A Mg antisite on the In site in InMg2N4P (#31) (atomic chemical potentials pinned by the products of host decomposition) was studied in r2SCAN with HSE06 band edges, where its formation energy with the Fermi level at midgap equals 0.42 eV.
A substitutional Ce impurity at the Mg site in high-pressure clinoenstatite (magnesium metasilicate) (Wyckoff site 4e at 0, 0.73, 0.25, growth conditions giving the lowest defect formation energy) was studied in r2SCAN with HSE06 band edges, where its formation energy with the Fermi level at midgap equals 0.73 eV.
Within r2SCAN with HSE06 band edges, a substitutional N impurity at the O site in ilmenite-type calcium metastannate (optimal growth conditions for forming the defect) is found to have a formation energy with the Fermi level at midgap of 3.32 eV.
A Ti antisite on the Pb site in O7PbTi3 (#11) (optimal growth conditions for forming the defect) was studied in r2SCAN with HSE06 band edges (remark: further charges may be stable), where its formation energy with the Fermi level at midgap equals 0.08 eV.
Within r2SCAN with HSE06 band edges, Cl on O's site in Ba2HfO4 (I4/mmm) (site 4e at 0 0 0.16, in the growth that favours it most) (remark: further charges may be stable) is found to have a formation energy with the Fermi level at midgap of 0.05 eV.
Interstitial Nb in LaNbO4 (I41/a) (in the growth that favours it most) was studied in r2SCAN with HSE06 band edges (remark: further charges may be stable), where its formation energy with the Fermi level at midgap equals 0.63 eV.
Within r2SCAN with HSE06 band edges, a Hf antisite on the Ti site in CaHfO7Ti2 (#2) (2i site, fractional coordinates 0.08, 0.48, 0.25, growth regime where this defect forms most readily) (remark: further charges may be stable) is found to have a formation energy with the Fermi level at midgap of 0.43 eV.
Within r2SCAN with HSE06 band edges, a substitutional Mn impurity at the Y site in Al7N8Y (#8) (optimal growth conditions for forming the defect) (remark: Its formation energy is below zero at every Fermi level, so either the crystal takes up this defect in bulk, or a competing phase that would limit it isn't listed) is found to have a formation energy with the Fermi level at midgap of -0.89 eV.
Within r2SCAN with HSE06 band edges, Ti on Nb's site in Ba2AlNbO6 (Fm-3m) (in the growth that favours it most) is found to have a formation energy with the Fermi level at midgap of 0.23 eV.
A substitutional La impurity at the Ba site in Ba2GaGeN (#11) (Wyckoff site 2e at 0.2, 0.25, 0.96, growth conditions giving the lowest defect formation energy) was studied in r2SCAN+rVV10 with HSE06 band edges (remark: further charges may be stable), where its formation energy with the Fermi level at midgap equals 0.09 eV.
Within r2SCAN+rVV10 with HSE06 band edges, interstitial Pt in PtTeSe4 (C2/m) (in the growth that favours it most) (remark: further charges may be stable) is found to have a formation energy with the Fermi level at midgap of 1.68 eV.
Within r2SCAN with HSE06 band edges, a Ti antisite on the La site in lanthanum dititanate (#4) (Wyckoff 2a (0.35, 0.54, 0.89), at the chemical potential limit that most favors the defect) (remark: further charges may be stable) is found to have a formation energy with the Fermi level at midgap of 0.03 eV.
A substitutional Fe impurity at the Mg site in beta-magnesium molybdate (4i site, fractional coordinates 0.2, 0, 0.36, growth regime where this defect forms most readily) was studied in r2SCAN with HSE06 band edges, where its formation energy with the Fermi level at midgap equals -0.12 eV.
Within r2SCAN with HSE06 band edges, an In self-interstitial in Ba3In2O6 (#139) (optimal growth conditions for forming the defect) (remark: further charges may be stable) is found to have a formation energy with the Fermi level at midgap of -0.14 eV.
Interstitial K in perovskite KMgF3 (Pm-3m) (in the growth that favours it most) was studied in r2SCAN with HSE06 band edges (remark: further charges may be stable), where its formation energy with the Fermi level at midgap equals 1.92 eV.
Within r2SCAN with HSE06 band edges, interstitial Ba in Ba4Ti3O10 (Fmm2) (in the growth that favours it most) (remark: further charges may be stable) is found to have a formation energy with the Fermi level at midgap of 2.49 eV.